Computed values

GGA-PBE run on hexagonal SrCuP [P6_3/mmc], Cd atom occupying a Cu lattice site, x_Cd = 25% finished: average DOS within approximately ±0.4 eV of the Fermi level = 0.267 states/eV per atom
GGA-PBE run on cubic Zr3ScN4 [Pm-3m] finished: average DOS within approximately ±0.4 eV of the Fermi level = 0.302 states/eV per atom
r²SCAN run on hexagonal LiCaSn [P-6m2], Zn atom occupying a Li lattice site (3-fold site), 1/12 substitution (remark: doubtful) finished: average DOS within approximately ±0.4 eV of the Fermi level = 0.302 states/eV per atom
optB86b-vdW run on rhombohedral SnCSi6 [R3m] finished: average DOS within approximately ±0.4 eV of the Fermi level = 0.140 states/eV per atom
GGA-PBEsol run on orthorhombic ordered Si1.5Ge0.5C [Imm2], B atom occupying a C lattice site, x_B = 10% finished: average DOS within approximately ±0.4 eV of the Fermi level = 0.093 states/eV per atom
r²SCAN+D3(BJ) run on Pt4S3Se5 [P3m1], P substituting for S (site 1 of 3), 1 in 9 finished: average DOS within approximately ±0.4 eV of the Fermi level = 0.142 states/eV per atom
LDA run on C15 ZrMo2, neutral B interstitial, 24-atom host supercell finished: average DOS within approximately ±0.4 eV of the Fermi level = 0.688 states/eV per atom
LDA run on tetragonal MoB finished: average DOS within approximately ±0.4 eV of the Fermi level = 0.341 states/eV per atom